Simulation summary

compound	symmetry	case	method	remark	mean density of states in a window of roughly ±0.2 eV centred on EF [states/eV per atom]
hexagonal LaRh3Ga2	P6/mmm	(0001)-plane biaxial strain: +2%	DFT (r2SCAN)	doubtful: the k-mesh, or the interpolation on it, may be too coarse	0.526